At the r2SCAN+rVV10 level, the band of the torsion of OH bonded to Si (one mode per cell) at the reacting site after the step O-H* + HfCp2Cl2 → O-Hf(C5H5)2Cl* + HCl on (101) surface of α-cristobalite SiO2 with 4.9 Q³ silanols/nm² (cell area 1.6 nm²) (remark: not checked against measurements; the product may have lower forms; less sure, as it couples to atoms that were held) shows an I_IR per cell (E ⊥ surface) of 0.8 km/mol.